First-principles data

## clean Co(0001), N atom (bonded to 2 C and Si, and to Co of the surface) of intact adsorbed SiMe3(NMe2), coverage 1.19 × 10¹⁴ cm⁻²
PBEsol ΔSCF on r²SCAN+rVV10 geometries results
remark: not checked against measurements
N 1s binding energy plus the adsorbate-free surface's work function, minus the 1s binding energy of N bonded to 2 C and one Si in gas-phase Me3SiNMe2: 0.45 eV

## clean Ir(111), N atom (bonded to 3 F, and to Ir of the surface) of intact adsorbed NF3, coverage 0.98 × 10¹⁴ cm⁻²
PBEsol ΔSCF on r²SCAN+rVV10 geometries results
remark: not checked against measurements; at best metastable, as a reacted form is lower
ΔE_B(N 1s) relative to N bound to 3 F in NF3(g), with the adsorbate-free work function φ added to the Fermi-referenced E_B: -3.56 eV

## Ru(0001), with a quarter layer of O in hcp hollows (2×2), N atom (bonded to 3 Si) of intact adsorbed trisilylamine, coverage 0.99 per nm²
RPBE ΔSCF on r²SCAN+rVV10 geometries results
remark: not checked against measurements; at best metastable, as a reacted form is lower
ΔE_B(N 1s) relative to N bound to 3 Si in SiH3(NSi2H6)(g), with the adsorbate-free work function φ added to the Fermi-referenced E_B: -0.86 eV

## hydroxylated (-111) surface of monoclinic HfO2 with 2.3 terminal and 2.3 bridging OH groups per nm², N atom (bonded to 2 H and N; accepting an H bond from O, donating an H bond to O) of intact adsorbed N2H4, coverage 0.76 × 10¹⁴ cm⁻²
HSE06 ΔSCF on r²SCAN+rVV10 geometries results
remark: not checked against measurements
N 1s core-electron binding energy shift (ΔCEBE) relative to N bound to 2 H and N in an isolated N2H4 molecule: -0.32 eV

## a-Al2O3 with OH coverage of 7.2 nm⁻², N atom (bonded to N and C, and to Al of the surface) of intact adsorbed benzotriazole, coverage 0.90 × 10¹⁴ cm⁻²
r²SCAN ΔSCF on r²SCAN+rVV10 geometries results
remark: not checked against measurements; one small patch, and a learned potential made the glass; the surface is metastable, as it has a lower form
core-level N 1s binding-energy shift (relative to N bonded to N and C in gaseous benzotriazole): 0.28 eV
initial-state part of the N 1s shift (relative to N bonded to N and C in gaseous benzotriazole): 1.40 eV
final-state (screening) part of the N 1s shift (relative to N bonded to N and C in gaseous benzotriazole): -1.12 eV

## clean TiN(100) surface, N atom (bonded to 2 H and C, and to Ti of the surface) of intact adsorbed BuNH2, coverage 0.86 × 10¹⁴ cm⁻²
PBEsol ΔSCF on r²SCAN+rVV10 geometries results
remark: not checked against measurements; the hole is probably overscreened in this small cell
core-level N 1s binding-energy shift (relative to N bonded to 2 H and C in gaseous BuNH2, after adding the adsorbate-free surface's work function): -1.20 eV

## pseudomorphic Al0.25Ga0.75N on GaN(0001), N atom (bonded to 1 H at 1.00 Å and 3 Ga at 1.95 Å; bonded to the added H; 6.4 Å into the GaN from the interface at the N face (000-1) of GaN) at interstitial H (charge +1; 5.4 Å into the GaN from the interface at the N face (000-1) of GaN) in a stack
HSE06 ΔSCF results
remark: atoms' shifts narrowly missed their lab check; one small model of the interface; the alloy is an ordered stand-in
E_B(N 1s) − ⟨E_B⟩(N 1s inside defect-free GaN): 1.26 eV

## α-cristobalite SiO2(101) with 4.9 single silanols per nm², N atom (in a molecule with no bond to the surface; bonded to H, C and N; donating an H bond to O) of intact adsorbed 1,2,4-triazole, coverage 0.61 per nm²
HSE06 ΔSCF on r²SCAN+rVV10 geometries results
remark: not checked against measurements
core-level N 1s binding-energy shift (relative to N bonded to H, C and N in gaseous triazole): -0.06 eV

## bare Rh(111), N atom (bonded to 3 H, and to Rh of the surface) of intact adsorbed NH3, coverage 1.01 per nm²
PBEsol ΔSCF on r²SCAN+rVV10 geometries results
remark: not checked against measurements
ΔE_B(N 1s) relative to N bound to 3 H in NH3(g), with the adsorbate-free work function φ added to the Fermi-referenced E_B: -0.31 eV

## AlN(10-10), with one NH2 on each top Al and one H on each top N, N atom (in C3H9AlNO; bonded to 2 H and Al; accepting an H bond from N, donating an H bond to N) of the adsorbed product of the step N-AlMe(OiPr)* + NH3 → N-Al(NH2)(OiPr)* + CH4 (earlier: AlMe2(OiPr) monomer binds at N-H and loses Me as CH4), coverage 1.08 per nm²
r²SCAN ΔSCF on r²SCAN+rVV10 geometries results
remark: not checked against measurements; the product may have lower forms
N 1s XPS peak shift in binding energy, referenced to N with 3 bonded H neighbours in NH3 vapour: -3.69 eV
N 1s initial-state shift vs. N bound to 3 H in NH3(g): -1.12 eV
core-hole screening part of the N 1s CLS relative to N coordinated to 3 H in an isolated NH3 molecule: -2.57 eV

## bare Ge(100), with buckled dimers (p(2×2)), N atom (in C6H18HfN3; bonded to 2 C and Hf; one of 2 alike) of the adsorbed product of the step Hf(NMe2)4 → Hf(NMe2)3* + NMe2*, coverage 0.78 per nm²
PBEsol ΔSCF on r²SCAN+rVV10 geometries results
remark: not checked against measurements; the product may have lower forms
N 1s binding energy shift relative to N bonded to 2 C and one Hf in gas-phase TDMAH: 0.23 eV

## hexagonal GaN, F–Mg complex (F(i)–Mg(Ga)), charge -2, atom: N with 3 Ga at 1.87 to 1.94 Å and 1 Mg at 2.11 Å, 2.1 Å from the defect
HSE06 ΔSCF on r²SCAN geometries results
remark: such values missed their lab check
E_B(N 1s) − E_B(N 1s, perfect crystal): -1.84 eV

## bare RuAl(110), N atom (in C11H22HfN3; bonded to 2 C and Hf; one of 2 alike) of reacted HfCp(NMe2)3 (split into C11H22HfN3 (on Al and Ru) and H (on Ru)), coverage 1.00 per nm²
RPBE ΔSCF on r²SCAN+rVV10 geometries results
remark: not checked against measurements; other products may be lower; the hole is probably overscreened in this small cell
N 1s core-level shift (CLS) referenced to N with 2 C and one Hf as bonded neighbors in the free CpHf(NMe2)3 molecule, corrected by adding the work function of the adsorbate-free surface: -0.50 eV

## OH/H-terminated Si(100)-(2×1) (one of each per dimer, all OH on the same side of the dimer row), N atom (in C9H24HfN3; bonded to 2 C and Hf; one of 3 alike) of the adsorbed product of the step O-H* + Hf(NEtMe)4 → O-Hf(NEtMe)3* + HNEtMe, coverage 0.85 × 10¹⁴ cm⁻²
r²SCAN ΔSCF on r²SCAN+rVV10 geometries results
remark: not checked against measurements; the product may have lower forms
N 1s BE shift with respect to N attached to 2 C and one Hf in gas-phase tetrakis(ethylmethylamino)hafnium: -0.31 eV
ΔBE_initial-state(N 1s) vs. N bonded to 2 C and Hf in Hf(NEtMe)4(g): 0.68 eV
final-state term ΔE_final of the N 1s binding-energy shift from N with 2 C and one Hf as nearest neighbours in Hf(NEtMe)4 vapour: -0.99 eV

## beta-Si3N4, atom: N with 3 Si at 1.73 Å
r²SCAN ΔSCF results
remark: such values missed their lab check
N 1s BE shift referenced to the mean over N sites in the pristine host: -0.30 eV

## clean Mo(110), N atom (bonded to 2 H and N, and to Mo of the surface; one of 2 alike) of intact adsorbed N2H4, coverage 0.89 × 10¹⁴ cm⁻²
RPBE ΔSCF on r²SCAN+rVV10 geometries results
remark: not checked against measurements
E_B(N 1s) + Φ(adsorbate-free surface) − E_B(N 1s, N bonded to 2 H and N in N2H4 gas): -0.40 eV

## SiO2/Si3N4 stack, N atom (bonded to 3 Si at 1.71 to 1.79 Å; 3.1 Å from the defect's centre; 3.9 Å into the amorphous Si3N4 from the interface) at an N vacancy (charge +1; 5.8 Å into the amorphous Si3N4 from the interface) in a stack
r²SCAN ΔSCF on HSE06 geometries results
remark: atoms' shifts narrowly missed their lab check; one small model of the interface; atoms move off their sites; not converged with the cell's size
E_B(N 1s, with defect) − E_B(N 1s, same atom without defect): -0.06 eV

## 4H-SiC, O–N complex (O(i)–N(i)), 4H polytype, charge -1, on the C site with 4 Si at 1.88 to 1.90 Å, atom: N with 1 C at 1.42 Å and 2 Si at 1.68 to 1.74 Å, part of the defect
r²SCAN ΔSCF results
remark: such values missed their lab check
N 1s BE shift referenced to the nitrogen-on-carbon defect with charge +1: -2.74 eV
initial-state N 1s binding-energy shift with respect to the N_C defect with charge +1: -3.16 eV
final-state relaxation contribution to the N 1s BE shift (reference: N on the C sublattice at charge +1): 0.42 eV

## orthorhombic-phase Hf0.5Zr0.5O2 with TiN(111) top and bottom electrodes and 5.6 O atoms added per nm², N atom (bonded to 5 Ti at 2.00 to 2.15 Å; 2.1 Å from the defect's centre; 1.1 Å into the electrode from the electrode's outer plane that the polarization points towards) (the lower in binding energy of 2 such) at a Ti vacancy (in the electrode's outer plane that the polarization points towards) in a stack
r²SCAN ΔSCF results
remark: atoms' shifts narrowly missed their lab check; one small model of the interface; the oxide has a head-to-head domain wall
E_B(N 1s, with defect) − E_B(N 1s, same atom without defect): -0.68 eV

## Al0.25Ga0.75N with Si3N4 films on its polar faces, N atom (bonded to 3 Si at 1.74 to 1.78 Å; 2.4 Å from the defect's centre; 5.7 Å into the amorphous Si3N4 from the interface at the metal face (0001) of Al0.25Ga0.75N) at interstitial H (charge -1; 4.9 Å into the amorphous Si3N4 from the interface at the metal face (0001) of Al0.25Ga0.75N) in a stack
PBEsol ΔSCF on HSE06 geometries results
remark: atoms' shifts narrowly missed their lab check; one small model of the interface; includes this model's interface dipole
E_B(N 1s) − ⟨E_B⟩(N 1s inside defect-free Al0.25Ga0.75N): -0.79 eV
ΔE_init(N 1s) relative to the mean binding energy inside defect-free Al0.25Ga0.75N: -1.34 eV
N 1s CLS, final-state term (zero at the mean line inside defect-free Al0.25Ga0.75N): 0.55 eV

## clean W(110), N atom (in C8H24N4Ta; bonded to 2 C and Ta, and to W of the surface; one of 3 alike) of reacted Ta(NMe2)5 (split into C8H24N4Ta (on W) and C2H6N (on W)), coverage 0.88 × 10¹⁴ cm⁻²
r²SCAN ΔSCF on r²SCAN+rVV10 geometries results
remark: not checked against measurements; other products may be lower
N 1s XPS chemical shift vs. the mean for inequivalent N atoms bonded to 2 C and Ta in gas-phase Ta[N(CH3)2]5 (adsorbate-free surface work function added): 0.65 eV
initial-state part of the N 1s shift (relative to N bonded to 2 C and Ta in gaseous Ta(NMe2)5, the mean over its unlike such atoms, after adding the adsorbate-free surface's work function): 2.70 eV
final-state (screening) part of the N 1s shift (relative to N bonded to 2 C and Ta in gaseous Ta(NMe2)5, the mean over its unlike such atoms, after adding the adsorbate-free surface's work function): -2.05 eV

## bare amorphous InGaZnO4, N atom (bonded to 3 H, and to Zn of the surface; donating an H bond to O) of intact adsorbed NH3, coverage 0.86 per nm²
HSE06 ΔSCF on r²SCAN+rVV10 geometries results
remark: not checked against measurements; one small patch, and a learned potential made the glass
N 1s XPS peak shift in binding energy, referenced to N with 3 bonded H neighbours in NH3 vapour: 1.23 eV

## (001)Si/Si3N4 structure, N atom (bonded to 3 Si at 1.78 to 1.84 Å; 2.4 Å from the defect's centre; 2.5 Å into the amorphous Si3N4 from the interface) at an N vacancy (charge -1; 3.3 Å into the amorphous Si3N4 from the interface) in a stack
PBEsol ΔSCF on HSE06 geometries results
remark: atoms' shifts narrowly missed their lab check; one small model of the interface
E_B − ⟨E_B⟩ for N 1s (average taken inside the amorphous Si3N4 without the defect): -0.49 eV
initial-state term of the N 1s XPS chemical shift, measured from the mean peak position within the amorphous Si3N4 layer of the model without the defect: 0.05 eV
N 1s CLS, screening part (ref. mean line inside defect-free a-Si3N4): -0.54 eV

## (001)-oriented anatase TiO2 after surface hydroxylation (4.7 × 10¹⁴ terminal OH groups/cm²), N atom (in C6H19N2Si, which has no bond to the surface; bonded to 2 C and Si) of reacted SiMe2(NMe2)2 (turned into C6H19N2Si (with H from the slab, with no bond to the surface)), coverage 0.78 × 10¹⁴ cm⁻²
r²SCAN ΔSCF on r²SCAN+rVV10 geometries results
remark: not checked against measurements; the real surface's full reconstruction is left out; other products may be lower
N 1s core-level binding energy minus that of N bonded to 2 C and one Si in SiMe2(NMe2)2(g): 1.00 eV
N 1s BE shift (initial-state only, vs. N bound to 2 C and Si in (Me2N)2SiMe2 gas): 1.91 eV
final-state contribution to the N 1s binding-energy shift relative to N bonded to 2 C and Si in gas-phase SiMe2(NMe2)2: -0.91 eV

## Si3N4 on the polar faces of GaN, N atom (bonded to 3 Si at 1.72 to 1.79 Å; 5.7 Å into the amorphous Si3N4 from the interface at the Ga face (0001) of GaN) in a stack
HSE06 ΔSCF results
remark: atoms' shifts narrowly missed their lab check; one small model of the interface; includes this model's interface dipole
core-level shift (CLS) of N 1s from its mean binding energy at interior sites of the GaN: 0.34 eV

## uncovered (111) face of CoSi2 with a terminal silicon–cobalt–silicon trilayer, N atom (bonded to 2 C and Si) of intact adsorbed SiH(NMe2)3, coverage 0.91 × 10¹⁴ cm⁻²
r²SCAN ΔSCF on r²SCAN+rVV10 geometries results
remark: not checked against measurements; at best metastable, as a reacted form is lower; the hole is probably overscreened in this small cell; a charge-transfer final state, so the main line may lie higher
shift in nitrogen 1s binding energy from that of nitrogen bonded to 2 C and Si in tris(dimethylamino)silane vapour, on adding the work function of the surface without the adsorbate: 1.57 eV
final-state (screening) part of the N 1s shift (relative to N bonded to 2 C and Si in gaseous SiH(NMe2)3, after adding the adsorbate-free surface's work function): -1.45 eV

## bare Al(111), N atom (in C2H6N; bonded to 2 C, and to Al of the surface) of the adsorbed product of the step Hf(NMe2)4 → Hf(NMe2)3* + NMe2*, coverage 0.91 per nm²
RPBE ΔSCF on r²SCAN+rVV10 geometries results
remark: not checked against measurements; the product may have lower forms
N 1s core-level shift (CLS) referenced to N with 2 C and one Hf as neighbors in the free Hf(NMe2)4 molecule, with the adsorbate-free substrate's work function added: -1.29 eV

## 2H-WSe2 (P63/mmc, No. 194), vacancy–N complex (V(Se)–N(Se)), 2H polytype, at the measured lattice, charge +1, atom: N with 3 W at 1.95 Å, part of the defect
HSE06 ΔSCF on r²SCAN geometries results
remark: such values missed their lab check
N 1s BE shift referenced to the nitrogen-on-selenium defect with charge -1: 2.37 eV